DFT results

| Crystal | System | Method | Remark | Result |
|---|---|---|---|---|
| single layer of SnS-type SnGeSSe with Ge and Se in the upper sublayer and Sn and S in the lower sublayer | in a form that is relaxed from a start with the two planes slid opposite ways, and the metals close together between the chalcogens, on the polar form's lattice | LDA | not checked against measurements | relative energy E_rel with the polar configuration as reference 288.01 meV per 4-atom cell |
| shorted metal-ferroelectric-metal structure of Pca2_1 ZrO2(001) with Mo(110) as top and bottom electrodes | 8 cation planes thick, bcc Mo strained to fit the film, abrupt single-domain model, polarization counted from cubic fluorite, with 1/2 O removed for each outermost cation at its top interface, polarized toward the top interface | RPBE on r2SCAN+rVV10 geometries | not checked against measurements | out-of-plane electric field in the film (negative when opposite to the polarization) -1.7 MV/cm |